Simulation summary

cesium cobalt trichloride (P6_3/mmc, no. 194) (biaxial ε_∥ = +2.25%, (0001) plane) was studied in HSE03, where its calculated E_gap equals 2.90 eV.

Within r2SCAN, ScTiTa2O8 (P2, no. 3) (with the lattice vectors of LuScTa2O8) is found to have a highest spin magnetic moment among all atomic sites of 0.858 Bohr magnetons.

Pb4SnSe2Te3 (Imm2, no. 44) (biaxial ε_∥ = +1.5%, (010) plane) was studied in PBEsol, where its average volume per atom equals 31.9 Å^3/atom.

Within PBEsol, FeNi4Zn3 (P4/mmm, no. 123) is found to have a unit-cell parameter a of 2.603 Å, a c lattice constant of 13.39 Å, a crystallographic density D_x of 8.915 g/cc and a ⟨d_NN⟩ of 2.478 Å.

Within rVV10, C5FeSe5 (C2/c, no. 15) (biaxial ε_∥ = +2%, (100) plane) is found to have a hole effective mass m_h* harmonically averaged over directions of 1.138 mₑ, an energy relative to the unstrained structure of 0.868 meV atom⁻¹ and a mean in-plane stress σ_∥ (positive = tensile) of 0.280 GPa.

CoGaGe (P4/nmm, no. 129) was studied in LDA (remark: doubtful), where its Hill-averaged shear modulus G_H equals 76.34 GPa, its VRH-averaged elastic modulus E equals 196.3 GPa, its elastic stiffness constant C11 equals 233.7 GPa, its elastic stiffness constant C12 equals 97.83 GPa, its elastic stiffness constant C13 equals 96.85 GPa and its elastic stiffness constant C33 equals 338.9 GPa.

Mg3ZnSeS2Te (Pmm2) (Pmm2 order with 29% unlike pairs) was studied in r2SCAN, where its energy relative to the Pmm2 ordering with 57% unlike pairs equals -3.541 meV atom⁻¹.

Within optPBE-vdW, Mg2CuFeO3Se (P4/nmm, no. 129) is found to have a magnetization M of 0.43 μB/atom.

Within r2SCAN, CuAg3Zn2Si2S8 (P1) (+2% uniaxial strain along [010], other dimensions held) is found to have a ⟨d_NN⟩ of 2.247 Å, a min. S–1NN distance of 2.117 Å and a maximum first-shell bond length around sulfur of 2.600 Å.

C2H6Hg2O6S2 (C2/c) was studied in r²SCAN+D3(BJ), where its average volume per atom equals 12.3 Å^3/atom.

La5Ag2Sn (I4/mcm, no. 140) was studied in HSE06, where its calculated E_gap equals 0.00 eV.

Within PBEsol, Ag2Cu2TiS4 (I-42m, no. 121) is found to have an average volume per atom of 19.0 Å^3/atom.

Within HSE06, FeInF6 (R-3m, no. 166) (remark: not the ground state) is found to have an average volume per atom of 11.1 Å^3/atom.

Within PET-MAD-S 1.6 (machine-learned potential), Ti3VC2P2 (P-3m1, no. 164) is found to have an average volume per atom of 12.1 Å^3/atom.

Within MACE-MPA-0 (machine-learned potential), chalcopyrite silver gallium telluride (under biaxial strain of +1.5% in the (001) plane, other dimensions fixed) is found to have an energy relative to the unstrained structure of 3.383 meV atom⁻¹ and a mean in-plane stress σ_∥ (positive = tensile) of 1.096 GPa.

Within PBEsol, Co2Ni3Pd3 (P2/m, no. 10) (ε_[010] = -1%, uniaxial) is found to have a maximum first-shell bond length around nickel of 2.744 Å and an average lateral strain of 0.315 %.

Lu2AsTe (P3m1) was studied in HISS+SOC, where its DOS near E_F (about ±0.4 eV) equals 0.331 states/eV per atom.

Within PBEsol, Gd2Cu2S5 (P4_2/m, no. 84) is found to have a DOS near E_F (about ±0.4 eV) of 0.323 states/eV per atom, a spin polarization ratio near the Fermi energy of -5.48 %, a Hill-averaged shear modulus G_H of 14.22 GPa, a VRH-averaged elastic modulus E of 40.26 GPa, an elastic stiffness constant C11 of 106.8 GPa and an elastic stiffness constant C12 of 63.16 GPa.

Y3AlO6 (R3) (at 9 GPa) was studied in r2SCAN, where its average volume per atom equals 11.9 Å^3/atom.

Within HSE06+D3(BJ), InSb4Te7 (P-3m1, no. 164) is found to have a calculated E_gap of 0.00 eV.

NaCd2AlTe4 (I-42m, no. 121) was studied in r2SCAN (remark: without LO-TO splitting), where its top zone-centre optical mode equals 308 cm-1.

Zr2S3 (C2/m, no. 12) (ε_[100] = -1.5%, uniaxial) was studied in PBEsol, where its DOS near E_F (about ±0.2 eV) equals 0.434 states/eV per atom, its energy relative to the unstrained structure equals 1.689 meV atom⁻¹ and its uniaxial stress (tension positive) equals -1.874 GPa.

KSnS2 (R-3m, no. 166) was studied in PET-OMAD-S (machine-learned potential), where its bulk elastic modulus equals 39 GPa.

Within r2SCAN, Mo4Cr3WMn4Al4 (P-43m, no. 215) (remark: doubtful) is found to have an average volume per atom of 14.5 Å^3/atom.